At the GGA-PBE level, cubic perovskite BaRuO3 (space group Pm-3m) shows an electronic DOS in a window of about ±0.4 eV centered on the Fermi energy of 0.631 states/eV per atom, a spin polarization near E_F of -0.61 % and a largest on-site spin moment of 0.949 μ_B.
According to GGA-PBE, the (0001) face of Fe2S3 (space group R-3c) (4.7 Å thick film) (remark: doubtful) has an electronic DOS in a window of about ±0.4 eV centered on the Fermi energy of 1.139 states/eV per atom.
According to GGA-PBEsol, a neutral P-on-Sb antisite in In3NPSb (space group P3m1) (periodic cell with 24 atoms) has an electronic DOS in a window of about ±0.4 eV centered on the Fermi energy of 0.192 states/eV per atom.
According to GGA-PBE, B at the C position in Si2CGe (space group R3m) (1/7 substitution) has an electronic DOS in a window of about ±0.4 eV centered on the Fermi energy of 0.173 states/eV per atom.
According to GGA-PBEsol, Al at the Si position (site 2 of 4) in SiSn (space group P3m1) (x_Al = 25%) has an electronic DOS in a window of about ±0.4 eV centered on the Fermi energy of 0.217 states/eV per atom.
At the GGA-PBE level, HfTaN2 (space group P-6m2) shows an electronic DOS in a window of about ±0.4 eV centered on the Fermi energy of 0.321 states/eV per atom.
According to GGA-PBEsol, S at the C position in Nb2C (space group P-3m1) (x_S = 16.7%) has an electronic DOS in a window of about ±0.4 eV centered on the Fermi energy of 0.485 states/eV per atom.
According to GGA-PBEsol, a neutral Si vacancy in CaPd2Si2 (space group I4/mmm) (25-atom cell) has an electronic DOS in a window of about ±0.4 eV centered on the Fermi energy of 0.503 states/eV per atom.